{"compound": "CsRhS2", "space_group": "R-3m", "method": "r²SCAN", "energy spacing of the two uppermost valence bands [eV]": 0.45}
{"compound": "Mg2O(SO4)", "space_group": "C2/m, No. 12", "method": "r²SCAN", "energy spacing of the two uppermost valence bands [eV]": 0.40}
{"compound": "NaLi2CoH6", "space_group": "P-3m1, No. 164", "method": "r²SCAN", "energy spacing of the two uppermost valence bands [eV]": 0.00}
{"compound": "AgAuF6", "space_group": "P312, No. 149", "method": "r²SCAN", "energy spacing of the two uppermost valence bands [eV]": 0.06}
{"compound": "DyZnPO", "space_group": "R-3m, No. 166", "method": "r²SCAN", "energy spacing of the two uppermost valence bands [eV]": 0.00}
{"compound": "PbBi2Po4", "space_group": "R-3m, No. 166", "method": "r2SCAN+rVV10", "energy spacing of the two uppermost valence bands [eV]": 0.27}
{"compound": "RbGeBr3", "space_group": "Pna21", "method": "r2SCAN+rVV10", "energy spacing of the two uppermost valence bands [eV]": 0.57}
{"compound": "C28H26Si2", "space_group": "P-1, No. 2", "method": "r2SCAN+rVV10", "energy spacing of the two uppermost valence bands [eV]": 0.64}
{"compound": "Mg3Ga2S6", "space_group": "R3, No. 146", "method": "r²SCAN", "energy spacing of the two uppermost valence bands [eV]": 0.42}
{"compound": "monoclinic Rb2KYF6", "method": "r²SCAN", "energy spacing of the two uppermost valence bands [eV]": 0.00}
{"compound": "TeS2O8", "space_group": "C2/m", "method": "r2SCAN+rVV10", "energy spacing of the two uppermost valence bands [eV]": 0.38}
{"compound": "Rb2HfF6", "space_group": "P42/mnm", "method": "r²SCAN", "energy spacing of the two uppermost valence bands [eV]": 0.00}
{"compound": "Cs2YScSe4", "space_group": "P-3m1, No. 164", "method": "r2SCAN+rVV10", "energy spacing of the two uppermost valence bands [eV]": 0.00}
{"compound": "GaAs", "space_group": "P42/mnm, No. 136", "method": "r2SCAN+rVV10", "energy spacing of the two uppermost valence bands [eV]": 0.00}
{"compound": "Ba3MoO6", "space_group": "C2/m", "method": "r²SCAN", "energy spacing of the two uppermost valence bands [eV]": 0.19}
{"compound": "Sr2LaGaO5", "space_group": "Fmmm, No. 69", "method": "r²SCAN", "energy spacing of the two uppermost valence bands [eV]": 0.09}